crystal	symmetry	case	functional	remark	result
single Ca adatom on free-standing monolayer h-BN with a six-atom ring vacancy	-	-	rev-vdW-DF2 on r²SCAN+rVV10 geometries	the same calculation in r2SCAN+rVV10 missed its lab check	binding energy (at its deepest site, against the free atom, positive if bound) 5.69 eV; energy relative to an adatom on the pristine sheet (at its deepest site) -5.48 eV
isolated Li atom on suspended defect-free single-layer 2H-WSe2, strained 6% biaxially in tension	-	-	rev-vdW-DF2 on r²SCAN+rVV10 geometries	the same calculation in r2SCAN+rVV10 missed its lab check	binding energy (at its deepest site, against the free atom, positive if bound) 1.88 eV; energy relative to the free atom (at the transition state for passing through) 0.51 eV
single Sr atom on freestanding pristine monolayer 1T-SnS2	-	-	r²SCAN+rVV10	this method missed its lab check; may not be converged; at its deepest site an atom of Sn is displaced; a lower state that displaces an atom of the sheet isn't counted	binding energy (at its deepest site, against the free atom, positive if bound) 4.01 eV; energy relative to bulk Sr (at its deepest site) -2.04 eV
one Zr atom on free-standing monolayer 1T-ZrS2 with two S vacancies, one in each face and as close as they can be	-	-	HSE06+rVV10 on r²SCAN+rVV10 geometries	the same calculation in r2SCAN+rVV10 missed its lab check; the empty opening is metastable	binding energy (at its deepest site, against the free atom, positive if bound) 6.57 eV; energy relative to the free atom (at the transition state for passing through) -4.17 eV; energy relative to an adatom on the pristine sheet (at its deepest site) -1.00 eV; energy relative to an adatom on the pristine sheet (at the transition state for passing through) 1.40 eV
Ru	P6_3/mmc	B-C interstitial pair, 96-site cell, pair separation 4.28 Å, no common host neighbours, B with 6 and C with 6 Ru neighbours	PBEsol on rescaled r²SCAN geometries	not checked against measurements; may not be converged with the cell's size	binding energy (positive if they attract) 0.038 eV
Mo	Im-3m	substitutional-interstitial Si-N pair (Si on the Mo site), supercell: 108 sites, separation: 2.72 Å, shared host neighbors: none, Mo neighbors of N: 5	PBEsol on rescaled r²SCAN geometries	not checked against measurements; the interaction reaches far, so further shells and periodic images may matter	binding energy (positive if they attract) -0.348 eV
one V atom on a free-standing 1H-WS2 monolayer with an S tetravacancy, two adjacent sites vacant in both the top and bottom faces	-	-	HSE06+rVV10 on r²SCAN+rVV10 geometries	the same calculation in r2SCAN+rVV10 missed its lab check; a lower state that displaces an atom of the sheet isn't counted	binding energy (at its deepest site, against the free atom, positive if bound) 3.76 eV; energy relative to an adatom on the pristine sheet (at its deepest site) -2.24 eV
Cu	Fm-3m	substitutional Mg-P pair (both on Cu sites), supercell of 108 sites, pair distance 3.58 Å, ideal sites 3.57 Å apart, 4 shared host neighbours	PBEsol on rescaled r²SCAN geometries	the same calculation in r2SCAN missed its lab check on indium's pairs in Cu and Ag; may not be converged with the k-mesh	binding energy (positive if they attract) -0.007 eV